{"formula": "ZrGeO4", "sg": "I41/a, #88", "xc": "r2SCAN", "average QTAIM charge of Zr [e]": 2.74, "average QTAIM charge of Ge [e]": 2.52, "average QTAIM charge of O [e]": -1.32}
{"formula": "YRhIrGe2", "sg": "I-4m2", "xc": "r2SCAN", "average QTAIM charge of Y [e]": 1.78, "average QTAIM charge of Rh [e]": -0.63, "average QTAIM charge of Ir [e]": -1.05, "average QTAIM charge of Ge [e]": -0.05}
{"formula": "cerussite (PbCO3)", "sg": "Pnma, #62", "xc": "r2SCAN", "average QTAIM charge of Pb [e]": 1.55, "average QTAIM charge of C [e]": 2.32, "average QTAIM charge of O [e]": -1.29}
{"formula": "IrP2", "sg": "P21/c", "xc": "r2SCAN", "average QTAIM charge of Ir [e]": -0.09, "average QTAIM charge of P [e]": 0.05}
{"formula": "hexagonal LaCl3", "sg": "P63/m", "xc": "r2SCAN+rVV10", "average QTAIM charge of La [e]": 2.13, "average QTAIM charge of Cl [e]": -0.71}
{"formula": "Na2CuBr4", "sg": "C2/m", "xc": "r2SCAN+U+rVV10", "average QTAIM charge of Na [e]": 0.87, "average QTAIM charge of Cu [e]": 0.84, "average QTAIM charge of Br [e]": -0.64}
{"formula": "orthorhombic ReF6", "xc": "r2SCAN+rVV10", "average QTAIM charge of Re [e]": 3.27, "average QTAIM charge of F [e]": -0.54}
{"formula": "In4Sb3Se", "sg": "I-42m, #121", "xc": "r2SCAN+rVV10", "average QTAIM charge of In [e]": 0.59, "average QTAIM charge of Sb [e]": -0.51, "average QTAIM charge of Se [e]": -0.82}
{"formula": "MnPS3", "sg": "P-31m", "xc": "r2SCAN+rVV10", "average QTAIM charge of Mn [e]": 1.26, "average QTAIM charge of P [e]": 1.29, "average QTAIM charge of S [e]": -0.85}
{"formula": "RbHg2BSe4", "sg": "I222, #23", "xc": "r2SCAN+rVV10", "average QTAIM charge of Rb [e]": 0.81, "average QTAIM charge of Hg [e]": 0.37, "average QTAIM charge of B [e]": 0.84, "average QTAIM charge of Se [e]": -0.59}
{"formula": "Pt3Ge", "sg": "Imma", "xc": "r2SCAN", "average QTAIM charge of Pt [e]": -0.30, "average QTAIM charge of Ge [e]": 0.91}
{"formula": "VInSn4", "sg": "P4/mcc, #124", "xc": "r2SCAN", "average QTAIM charge of V [e]": 0.58, "average QTAIM charge of In [e]": 0.12, "average QTAIM charge of Sn [e]": -0.18}
{"formula": "ZnCr5Se8", "sg": "F-43m", "xc": "r2SCAN", "average QTAIM charge of Zn [e]": 0.84, "average QTAIM charge of Cr [e]": 1.23, "average QTAIM charge of Se [e]": -0.87}
{"formula": "TiCrSi4", "sg": "P2, #3", "xc": "r2SCAN", "average QTAIM charge of Ti [e]": 1.22, "average QTAIM charge of Cr [e]": 0.52, "average QTAIM charge of Si [e]": -0.43}
{"formula": "TaPtCu", "sg": "Imm2, #44", "xc": "r2SCAN", "average QTAIM charge of Ta [e]": 1.30, "average QTAIM charge of Pt [e]": -1.15, "average QTAIM charge of Cu [e]": -0.14}
{"formula": "Ba2AgSb2", "sg": "C2/m, #12", "xc": "r2SCAN+rVV10", "average QTAIM charge of Ba [e]": 1.29, "average QTAIM charge of Ag [e]": -0.37, "average QTAIM charge of Sb [e]": -1.11}
{"formula": "KNaB12H12", "sg": "P1, #1", "xc": "r2SCAN", "average QTAIM charge of K [e]": 0.89, "average QTAIM charge of Na [e]": 0.90, "average QTAIM charge of B [e]": 0.50, "average QTAIM charge of H [e]": -0.65}
{"formula": "SrZnMnF6", "sg": "P312, #149", "xc": "r2SCAN+U", "average QTAIM charge of Sr [e]": 1.75, "average QTAIM charge of Zn [e]": 1.51, "average QTAIM charge of Mn [e]": 1.64, "average QTAIM charge of F [e]": -0.82}
{"formula": "YMgPdZn", "sg": "F-43m, #216", "xc": "r2SCAN", "average QTAIM charge of Y [e]": 1.60, "average QTAIM charge of Mg [e]": 1.51, "average QTAIM charge of Pd [e]": -1.95, "average QTAIM charge of Zn [e]": -1.17}
{"formula": "Ti3AgC", "sg": "Cmcm, #63", "xc": "r2SCAN", "average QTAIM charge of Ti [e]": 1.29, "average QTAIM charge of Ag [e]": -1.63, "average QTAIM charge of C [e]": -2.23}
{"formula": "AuIrF6", "sg": "P-1, #2", "xc": "r2SCAN", "average QTAIM charge of Au [e]": 1.19, "average QTAIM charge of Ir [e]": 2.25, "average QTAIM charge of F [e]": -0.57}
{"formula": "C20H8Br2O2", "sg": "P21/c", "xc": "r2SCAN+rVV10", "average QTAIM charge of C [e]": 0.09, "average QTAIM charge of H [e]": 0.10, "average QTAIM charge of O [e]": -1.17, "average QTAIM charge of Br [e]": -0.08}
{"formula": "Sc2MgIn9", "sg": "P4/mmm, #123", "xc": "r2SCAN", "average QTAIM charge of Sc [e]": 1.38, "average QTAIM charge of Mg [e]": 1.51, "average QTAIM charge of In [e]": -0.47}
{"formula": "NiRuRhIr", "sg": "R3m, #160", "xc": "r2SCAN", "average QTAIM charge of Ni [e]": 0.22, "average QTAIM charge of Ru [e]": 0.18, "average QTAIM charge of Rh [e]": -0.16, "average QTAIM charge of Ir [e]": -0.24}
{"formula": "Sr2CuTaO6", "sg": "Fm-3m", "xc": "r2SCAN", "average QTAIM charge of Sr [e]": 1.64, "average QTAIM charge of Cu [e]": 1.52, "average QTAIM charge of Ta [e]": 2.93, "average QTAIM charge of O [e]": -1.29}
{"formula": "CePdCd", "sg": "P-62m, #189", "xc": "r2SCAN", "average QTAIM charge of Ce [e]": 1.41, "average QTAIM charge of Pd [e]": -1.18, "average QTAIM charge of Cd [e]": -0.24}
{"formula": "Fr2AmF7", "sg": "C2/c, #15", "xc": "r2SCAN", "average QTAIM charge of Fr [e]": 0.96, "average QTAIM charge of Am [e]": 2.90, "average QTAIM charge of F [e]": -0.69}
{"formula": "Sc2Pd2Sn", "sg": "R-3m, #166", "xc": "r2SCAN", "average QTAIM charge of Sc [e]": 1.49, "average QTAIM charge of Pd [e]": -1.22, "average QTAIM charge of Sn [e]": -0.53}
{"formula": "InTa2Te4", "sg": "Imm2, #44", "xc": "r2SCAN+rVV10", "average QTAIM charge of In [e]": 0.54, "average QTAIM charge of Ta [e]": 1.24, "average QTAIM charge of Te [e]": -0.76}
{"formula": "LiAgZrF6", "sg": "P-31c, #163", "xc": "r2SCAN", "average QTAIM charge of Li [e]": 0.92, "average QTAIM charge of Ag [e]": 0.84, "average QTAIM charge of Zr [e]": 2.86, "average QTAIM charge of F [e]": -0.77}
{"formula": "Cu3PO4", "sg": "P-3m1, #164", "xc": "r2SCAN", "average QTAIM charge of Cu [e]": 0.70, "average QTAIM charge of P [e]": 3.86, "average QTAIM charge of O [e]": -1.49}
{"formula": "Ba2Nb2TeO10", "sg": "Pbca, #61", "xc": "r2SCAN", "average QTAIM charge of Ba [e]": 1.69, "average QTAIM charge of Nb [e]": 2.81, "average QTAIM charge of Te [e]": 3.45, "average QTAIM charge of O [e]": -1.24}